DFT results

DFT (r2SCAN) run on hcp Ru(10-10) with 4.3 Cl atoms per nm², deposited at random and annealed, mean of 2 samples, cut with its top layer 0.78 Å above the next, 92 Å² surface cell (remark: not checked against measurements) finished: share of surface-reflected electrons that conserve k∥ = 0.65, interband reflection probability of electrons = 0.58
DFT (r2SCAN) run on C54 TiSi2(001) with one adsorbed C atom per cell, 157 Å² surface cell, with a the shortest axis and c the longest (remark: not checked against measurements; the bare face reconstructs in this cell) finished: share of surface-reflected electrons that conserve k∥ = 0.58, interband reflection probability of electrons = 0.36
DFT (r2SCAN) run on MnP-type NiSi(010) with 7.0 H atoms per nm², deposited at random and annealed, mean of 2 samples, 114 Å² surface cell (remark: not checked against measurements) finished: share of surface-reflected electrons that conserve k∥ = 0.45, interband reflection probability of electrons = 0.56
DFT (r2SCAN) run on rough (010) surface of MnP-type PtSi with 0.5 ML of self-adatoms on random lattice sites, arithmetic mean, n = 2 samples, simulation cell 134 Å² in area (remark: not checked against measurements) finished: share of surface-reflected electrons that conserve k∥ = 0.38, interband reflection probability of electrons = 0.51
DFT (r2SCAN) run on thin melt-quenched Ru cap on face-centered cubic Cu(110), 30×10¹⁴ atoms/cm² in the layer, 2-sample average, 108 Å² lateral cell (remark: not checked against measurements; a learned potential made the layer; so thin a layer can crystallize, which makes the result depend on the cell) finished: share of surface-reflected electrons that conserve k∥ = 0.33, interband reflection probability of electrons = 0.00
DFT (r2SCAN) run on Pnma Rh2Si(010) with one adsorbed F atom per cell, slab supercell with a 80 Å² surface area per side (remark: not checked against measurements; a wider cell would probably scatter more) finished: share of surface-reflected electrons that conserve k∥ = 0.67, interband reflection probability of electrons = 0.51
DFT (r2SCAN) run on Os2Al3-type Ru2Al3(110) roughened by a half-monolayer strip of its own atoms between two straight steps, step-to-step spacing L ≈ 14.3 Å, 124 Å² periodic surface cell (remark: not checked against measurements) finished: share of surface-reflected electrons that conserve k∥ = 0.46, interband reflection probability of electrons = 0.45
DFT (r2SCAN) run on L12 Al3Zr(111) roughened by a half-monolayer strip of its own atoms between two straight steps, step-to-step spacing L ≈ 15.0 Å, 174 Å² periodic surface cell (remark: not checked against measurements) finished: share of surface-reflected electrons that conserve k∥ = 0.51, interband reflection probability of electrons = 0.23